Calculated properties

formula  symmetry  system  theory  remark  result
Hf$_7$TiC$_8$  P4/mmm  -  v2-sregTM  -  density of states within about 0.4 eV of the Fermi level 0.141 states/eV per atom
GaAl5P6  P31m  O substituting for P (site 2 of 3), 1 in 18  LDA  doubtful: it includes the strain energy of another functional's geometry  substitution energy -2.0 eV